r²SCAN run on rhombohedral BN, Si substitutional on N, 1 in 32 finished: net spin moment of the cell = 1 μB, largest spin moment on one atom = 0.140 μB
vdW-DF-cx run on La₂SnO₅ (Pbam), P substitutional on O (next to 4 La), 1 in 20 finished: net spin moment of the cell = 1 μB, largest spin moment on one atom = 0.499 μB
GGA-PBEsol run on In₂Al₃PSb₄ (Imm2), neutral Al vacancy defect (site 2 of 3), 50-atom cell (remark: doubtful: the moment doesn't fit the electron count, so bands are partly filled on this k-mesh) finished: net spin moment of the cell = 0.749 μB, largest spin moment on one atom = 0.084 μB
r²SCAN run on Sc₅AlN₆ (Cmmm), neutral Sc vacancy defect (site 2 of 3), 24-atom cell (remark: doubtful: the moment doesn't fit the electron count, so bands are partly filled on this k-mesh) finished: net spin moment of the cell = 1.657 μB, largest spin moment on one atom = 0.322 μB
r²SCAN run on H2CuFe2As2O10 (P-1), Sn substituting for As, 1 in 4 (remark: not the ground state) finished: net spin moment of the cell = 21 μB, largest spin moment on one atom = 4.026 μB
SOGGA run on Rb₂Li₂ZrTe₄ (C2), neutral Li on the Zr site, 36-atom cell (remark: doubtful: the moment doesn't fit the electron count, so bands are partly filled on this k-mesh) finished: net spin moment of the cell = 0.751 μB, largest spin moment on one atom = 0.104 μB
r2SCAN+D3(BJ)-ATM run on weberite-type MgAg₂InF₇, Cd substitutional on In, 1 in 4 finished: net spin moment of the cell = 1 μB, largest spin moment on one atom = 0.310 μB
r²SCAN run on CoPtF₆ (R3̄), Cr substitutional on Co, 1 in 4 finished: net spin moment of the cell = 11 μB, largest spin moment on one atom = 2.702 μB
r²SCAN run on WMoVSe₆, neutral Mo on the Se site (next to 2 Mo and 1 W) in a sheet, 27-atom cell (remark: doubtful) finished: net spin moment of the cell = 1 μB, largest spin moment on one atom = 1.099 μB
HSE run on La5Ru3Ga2 (I213), Zn substituting for Ga, 1 in 8 (remark: doubtful) finished: net spin moment of the cell = 0.248 μB, largest spin moment on one atom = 0.014 μB
r2SCAN+rVV10 run on LaNi₂O₄ (C2/c), K substitutional on La, 1 in 4 finished: net spin moment of the cell = 6 μB, largest spin moment on one atom = 0.727 μB
r²SCAN run on CuRhF6 (P-31c), O substituting for F, 8.33% O (remark: doubtful: the cells may be in different spin or electronic states, so their differences needn't come from the stated change) finished: net spin moment of the cell = 3 μB, largest spin moment on one atom = 0.881 μB